## Al₄As₆BiGa₄Sb (#6)
r2SCAN meta-GGA results
Ga₂Al₂As₃Sb–Ga₂Al₂As₃Bi mixing energy (R3m endmembers as reference): 0.726 meV atom⁻¹